First-principles data

outward diffusion of O at the Al-terminated θ-CuAl2(001) surface, 1.4 O atoms/nm², from its most stable site up to 2.15 Å deep to that on the surface by r2SCAN+rVV10 + harmonic transition-state theory on rescaled rev-vdW-DF2 geometries and vibrations (remark: not checked against measurements) -> log10 of the rate constant in s⁻¹ (200 °C) 1.3, log10 of the rate constant in s⁻¹ (300 °C) 3.3, log10 of the rate constant in s⁻¹ (400 °C) 4.8
H in-diffusion at Al-terminated Al3Ta(110), H coverage 1.4 × 10¹⁴ cm⁻², on-surface → subsurface (to 2.15 Å depth), lowest-energy site for each, w/o tunneling by RPBE + harmonic transition-state theory on rescaled rev-vdW-DF2 geometries and vibrations (remark: not checked against measurements) -> log10 of the rate constant in s⁻¹ (200 °C) 4.6, log10 of the rate constant in s⁻¹ (300 °C) 6.1, log10 of the rate constant in s⁻¹ (400 °C) 7.1